DFT results

At the r²SCAN level, a Cr1 Ir2 Pd1(11-20) slab [R-3m, No. 166] (4.0-Å-thick slab) shows a calculated E_g of 0.00 eV. According to LDA, Ir1 Lu6 Te2 [P-62m, No. 189] (remark: doubtful: it includes the strain energy of another functional's geometry) has a formation energy of -0.84 eV per atom. According to SevenNet-0 (machine-learned potential), In1 Pt2 U2 [P42/mnm, No. 136] has a V/N of 21.4 Å^3/atom. At the rev-vdW-DF2 level, a (100)-oriented film of Ge1 La2 Pd2 (≈11-Å-thick layer with the outermost La substituted by Y, indices in the ordered crystal's lattice basis) shows a calculated E_g of 0.00 eV. According to HSE, chalcopyrite zinc silicon diarsenide has a calculated largest gap near E_F of 1.826 eV and a calculated energy separation between the highest filled and lowest empty states of 1.826 eV. Experimentally, it has a band gap of 1.7 eV (chalcopyrite, 300 K, direct). According to HISS, a Cr5 W4(1 0 0) slab [I4/mmm, No. 139] (8.9-Å-thick slab) (remark: doubtful: it includes the strain energy of another functional's geometry) has a surface energy σ of 4.24 J m⁻². At the GGA-PBEsol level, a Co1 Rh1 Sc1 Si2(1 0 0) slab [I-4m2, No. 119] (7.7-Å-thick slab) shows a work function φ of 4.49 eV. At the r²SCAN level, Ga substituting for As in Ti2As [Pnma] (1 in 8) shows a DOS within ~0.4 eV of E_F of 0.852 states/eV per atom. According to r²SCAN, the (0 1 0) surface plane of dibarium silicide (Ba2Si) [Pnma, No. 62] (10.5-Å-thick slab) has an electron affinity (EA) of 1.87 eV. At the r²SCAN level, an Al6 Sc2 Y1(10-10) slab [P6/mmm, No. 191] (20.1-Å-thick slab) shows an average nearest-neighbor distance of 2.733 Å, a slab thickness between the outermost nuclei of 18.26 Å and a shortest interatomic distance of 2.541 Å. According to r²SCAN, BaSiO3 [R-3m] has an electron effective mass of 0.42 mₑ. According to GAM, a neutral Cr vacancy (site 1 of 3) in Al1 Cr7 Ta3 V1 [P3m1, No. 156] (supercell of 36 atoms) has a DOS within ~0.4 eV of E_F of 0.874 states/eV per atom.